fluorinated bixbyite In2O3(111), F areal density 3.4 × 10¹⁴ cm⁻², reaction In(NMe2)2* + F* + HNMe2(g) → In(NMe2)3* + HF(g) at a top In atom (originally bonded to 3 O and 3 F), cell area 1.78 nm² / RPBE//r²SCAN+rVV10 (remark: not checked against measurements; a state may be metastable) / reaction energy of ligand uptake 2.12 eV
α-cristobalite SiO2(101) with 4.9 F per nm², reaction Si* + F* + CH4(g) → Si(CH3)* + HF(g) at a top Si atom (originally bonded to 3 O and 1 F), 1.63 nm² cell / ωB97M-V//r²SCAN+rVV10 (remark: not checked against measurements) / reaction energy of ligand uptake 1.35 eV
glassy GaF3, reaction Ga* + F* + Hhfac(g) → Ga(hfac)* + HF(g) at a top Ga atom (originally bonded to 5 F), cell area 1.39 nm² / RPBE//r²SCAN+rVV10 (remark: not checked against measurements; one site of one small amorphous model) / reaction energy of ligand uptake 0.03 eV
glassy HfF4, reaction HfCl3* + F* + SiCl4(g) → HfCl4* + SiFCl3(g) at a top Hf atom (originally bonded to 6 F), cell area 1.39 nm² / RPBE//r²SCAN+rVV10 (remark: not checked against measurements; a state may be metastable; one site of one small amorphous model) / reaction energy of ligand uptake 0.42 eV
(110) ZnF2, reaction Zn* + F* + SiI4(g) → ZnI* + SiFI3(g) at a top Zn atom (originally bonded to 5 F), cell area 1.65 nm² / rev-vdW-DF2//r²SCAN+rVV10 (remark: not checked against measurements) / reaction energy of ligand uptake -1.00 eV
(10-14) CoCl2, reaction Co* + TMEDA(g) → Co(TMEDA)* (TMEDA = tetramethylethylenediamine) at a top Co atom (originally bonded to 5 Cl), cell area 1.49 nm² / HSE06-D3(BJ)//r²SCAN+rVV10 (remark: not checked against measurements) / reaction energy of ligand uptake -1.54 eV
F-terminated wurtzite ZnO(10-10) with 11.9 F/nm², reaction ZnH* + F* + H2(g) → ZnH2* + HF(g) at a top Zn atom (originally bonded to 4 F and 1 O), cell area 1.34 nm² / RPBE//r²SCAN+rVV10 (remark: not checked against measurements; a state may be metastable; the surface is metastable, as it has a lower form) / reaction energy of ligand uptake 0.42 eV
(01-12) face of α-AlF3 after addition of one AlF3 formula unit, reaction Al(CH3)* + F* + CH4(g) → Al(CH3)2* + HF(g) at the added Al atom (originally bonded to 5 F), cell area 1.92 nm² / r²SCAN+rVV10 (remark: not checked against measurements) / reaction energy of ligand uptake 2.51 eV